Computed values

Formula & Space group & System & Method & Remark & Result \\
\hline
TiMo3S7Te & P3m1 & - & PBEsol+DMFT & - & long-time d-shell moment in the paramagnet (maximum over sites) 0.323 μB; max. instantaneous d moment 1.742 μB \\
TaNb3Ni4Si4 & Pm & - & r2SCAN meta-GGA & - & ΔEf -0.75 eV atom⁻¹ \\
Mg2RuSn & P63/mmc & - & r2SCAN meta-GGA & - & N(E) within ~0.2 eV of EF 0.565 states/eV per atom \\
ScHf3N2 & P-3m1 & neutral O interstitial defect (O(i)), 36-atom supercell, elemental reference states & r2SCAN+D3(BJ) & doubtful: it includes the strain energy of another functional's geometry & formation energy E_f -5.39 eV \\
Nb2MoRu & P4/mmm & neutral Nb vacancy, 32-atom cell & HSE06 hybrid DFT & - & N(E) within ~0.4 eV of EF 0.429 states/eV per atom \\
Hf2VS4Se2 & C2/m & 2D sheet, 1-layer slab & HSE06+D3(BJ) & - & ionization potential 6.19 eV \\
Ga5AlP2Sb4 & P1 & neutral P on the Sb site (P(Sb)) (next to 4 Ga), 24-atom supercell, elemental reference states & r2SCAN meta-GGA & - & formation energy E_f -0.33 eV \\
HgZn2Te3 & Cc & (010) facet, 6.6 Å thick & HSE06 hybrid DFT & - & computed smallest direct gap 2.112 eV \\
TlTaF6 & R-3m & (11-20) surface, 3.9 Å film & HSE06 hybrid DFT & - & ionization potential 9.46 eV \\
K3In2Br5 & I4/mmm & - & r2SCAN+SOC & doubtful: it includes the strain energy of another functional's geometry & ΔEf -1.56 eV atom⁻¹ \\
Y4N2Te3 & C2/m & (010) facet, 4.0 Å thick & DFT (PBEsol) & - & electron affinity χ 3.38 eV \\
FePd3Au & C2/c & (001) facet, 9.0 Å thick & HSE06 hybrid DFT & doubtful: it includes the strain energy of another functional's geometry & γ_surf 1.16 J/m² \\